Simulation summary

rhombohedral LaAlO3 [R-3c], Si migration by the interstitial mechanism, path: the lowest for long-range travel, charge +4; DFT-r2SCAN (remark: depends on the cell's size; not checked against measurements); migration barrier: 0.96 eV
reaction Ni(EtCp)2(g) + 2/3 Si3H8(g) → NiSi2(s) + EtCpH(g) + cyclo[C(CHCH3)CHCHCHCH](g) + 8/3 H2(g), EtCpH: 1-ethylcyclopentadiene; optB88-vdW//rev-vdW-DF2 (remark: this method missed its lab check, putting depositions too far uphill); reaction energy without zero-point or thermal corrections: -1.00 eV; reaction free energy ΔG(T = 200 °C, p_i = 1 bar for each gas): -2.81 eV; reaction free energy ΔG(T = 300 °C, p_i = 1 bar for each gas): -3.15 eV; reaction free energy ΔG(T = 400 °C, p_i = 1 bar for each gas): -3.49 eV
amorphous SiO2 surface with 1.4 free OH/nm², etch step (*O)3SiF + HF(g) + H2O(g) → (*O)2SiF2 + *OH + H2O(g) (HF breaking the Si-O back bond, with H2O as the proton's relay), reacting Si: initial d(Si-F) = 1.58 Å, d(Si-O) = 1.63, 1.63, 1.65 Å, 1.65 Å bond broken, 1.45 nm² supercell; HSE06-D3(BJ)//r2SCAN+rVV10 (remark: r2SCAN+rVV10 missed its lab check on barriers; a barrierless path may exist; a lower path may exist; one patch of a glass that a learned potential made; one site of one small amorphous model; other bonds change too; the saddle covers only part of the step; the surface is metastable, as it has a lower form); E_act (adsorbed reactants → TS): 1.09 eV; saddle-point energy relative to the separated-reactant asymptote: 0.04 eV; reverse activation energy relative to the adsorbed products: 2.52 eV
MoN [Pnma], Ge migration by the vacancy mechanism, on Mo's site, paired with a vacancy of Mo, axes b < c < a, rich limits set by the pure elements or spontaneous vacancies, ignoring other compounds; PBEsol on r2SCAN geometries (remark: the same calculation in r2SCAN missed its lab check; the perfect host can distort, which makes this less sure; a structure wasn't relaxed in its final electronic state; diffusion in real samples may be far faster); activation energy for diffusion including vacancy formation in the molybdenum-rich limit: 3.33 eV; activation energy for diffusion including vacancy formation in the nitrogen-rich limit: 2.26 eV
bare W(110) surface, surface W atom (bonded to 10 W, and to 2 Si of the adsorbate; 0.1 Å above the adsorbate-free surface's top heavy atom) beside intact adsorbed Si2H6, adsorbed at an areal density of 0.88/nm²; r2SCAN+rVV10 (remark: partly dissociated, with a bond stretched by over 18%; at best metastable, as a reacted form is lower); smallest bonded W–W distance: 2.72 Å; W-W bond length (max): 3.22 Å; minimum substrate–adsorbate bond length d(W–Si): 2.52 Å; max. W-Si bond length (substrate-adsorbate): 2.59 Å
ZrSi2 (zirconium disilicide) [No. 63], freestanding (110) thin film (t = 1.19 nm), 20 atomic layers, symmetric Si termination, as-cut d_12 = 0.37 Å to the subsurface Si layer, T = 300 K, I ∥ [1-10]; DFT-r2SCAN (remark: not checked against measurements); ballistic conductance per unit width: 3.47 G₀/nm; ballistic conductance per unit cross-sectional area: 0.225 ×10¹⁵ S/m²; ballistic G/A as a fraction of the bulk value: 0.996; ratio of electrical conductivity to that of the bulk for a common constant relaxation time: 0.644
the reaction Rh(EtCp)* + O* → Rh* + cyclo[C(CH2CH3)CH(O)CHCHCH]* on Rh(100); r2SCAN+rVV10//rev-vdW-DF2 (remark: this method puts whole depositions too far uphill); reaction energy at infinite separation of the adsorbed species: 0.45 eV
a-In-Zn-O (cation ratio In:Zn = 5:1), O atom (bonded to 3 In; 3.63 Å from the defect) at an O vacancy (charge 0; the missing O was bonded to 3 In; nearest metals In at 1.8 Å, In at 1.9 Å, In at 2.2 Å, Zn at 3.4 Å and Zn at 3.5 Å); HSE06 on r2SCAN geometries (remark: such values missed their lab check; a learned potential made the glass; it may ionize in a larger cell; includes a lasting rearrangement of the glass); nuclear quadrupole coupling constant C_Q of ¹⁷O: 3.52 MHz
zircon-type ZrSiO4, nearest-neighbor Al(Si)–V(O) pair, charge +2, spin 1/2, about C1 symmetry, nucleus: O with 1 Si at 1.62 Å and 2 Zr at 2.18 to 2.28 Å, 2.45 Å from the atom with the most spin; DD-PBE0 on HSE06 geometries (remark: the sign means little, as η is near 1); ¹⁷O NQCC: -2.69 MHz
o-hafnium(IV) oxide [No. 29], nearest-neighbor F(O)–La(Hf) pair, charge +1, spin 1/2, on the O site with 3 Hf at a mean 2.10 Å, about C1 symmetry, nucleus: O with 1 O at 2.07 Å and 4 Hf at 2.19 to 2.33 Å, 2.07 Å from the atom with the most spin; PBEsol on HSE06 geometries (remark: a lower, rearranged state exists; the electron may be partly the host's own); isotropic ¹⁷O hyperfine constant A_iso: -47.4 MHz; anisotropic ¹⁷O hyperfine coupling constant b (A∥ = a + 2b): -56.4 MHz; ¹⁷O NQCC: -5.20 MHz; Voronoi spin population of the atom: 0.354 electrons
HfC [Fm-3m], Cd on C's site; DFT-r2SCAN; QTAIM atomic charge q(Cd): -0.53 e; local magnetic moment on Cd: 0 μ_B; relaxation volume: 17.2 Å^3; d_min(Cd-Hf): 2.59 Å; d_min(Cd-C): 3.28 Å
gas-phase reaction Ru(C2H5)Cp(CO)2 + SiH3OH → Ru(OSiH3)Cp(CO)2 + C2H6, second reactant: a molecular model of a lone silanol, in its smallest model; surface modeled: silica; PW6B95-D3(BJ)//ωB97X-D3(BJ) (remark: not checked against measurements); singlet TS enthalpy at 298 K with respect to the isolated reactants (step 2 of 2): 68.5 kJ mol⁻¹
the reaction CH3C(CH3)CH3* → CH3C(CH2)CH3* + H* on Si-terminated tetragonal WSi2(112) precovered with 14.5 Si per nm², 1.24 nm² cell; harmonic transition-state theory on RPBE//rev-vdW-DF2 (remark: the surface itself rearranges; the layer rearranges into a lower form than its reference; an adsorbed state may be short-lived; the search may have missed a lower arrangement of the layer); log10(k_f/s⁻¹) at 200 °C: -4.6; log10(k_f/s⁻¹) at 300 °C: -1.5; log10(k_f/s⁻¹) at 400 °C: 0.7
inward diffusion of S at the Ta(110) surface, 1.6 S atoms/nm², from its most stable site up to 2.15 Å deep to that 2.15 to 4.3 Å deep; BEEF-vdW + harmonic transition-state theory on rescaled rev-vdW-DF2 geometries and vibrations (remark: not checked against measurements; a host atom moved far off its site; the saddle leads to a state with a displaced host atom); log₁₀(k/s⁻¹) at 200 °C: -7.4; log₁₀(k/s⁻¹) at 300 °C: -3.8; log₁₀(k/s⁻¹) at 400 °C: -1.4
oxygen interstitial near the heterointerface of an amorphous Al2O3 film on amorphous InGaZn4O7, z = 0.1 Å into a-Al2O3 (z = 0 at interface 1), nearest bonded atoms 2 O at q = +2, 2 Al and 3 Zn at q = -2; DFT-HSE06 (remark: one site in one model; a metastable level; the glass itself may hold the carrier; not converged with the cell's size; its depth differs with its charge; this method missed its lab check); Fermi level above the amorphous InGaZn4O7 VBM at which charge states +1 and 0 have equal formation energy: 0.63 eV; (+1/0) charge transition level below the CBM of amorphous InGaZn4O7: 1.84 eV; Fermi level above the amorphous Al2O3 VBM at which charge states +1 and 0 have equal formation energy: 0.49 eV; (+1/0) charge transition level below the CBM of amorphous Al2O3: 4.95 eV
single Pb atom adsorbed on Cu(100); transition-state theory on PBEsol with r2SCAN+rVV10's prefactor (remark: the same calculation in r2SCAN+rVV10 missed its lab check on barriers); rate constant k_hop(25 °C) per path, easiest direction: 790000 s⁻¹; rate constant k_hop(100 °C) per path, easiest direction: 1.4e+07 s⁻¹; rate constant k_hop(250 °C) per path, easiest direction: 3.9e+08 s⁻¹; rate constant k_hop(400 °C) per path, easiest direction: 2.4e+09 s⁻¹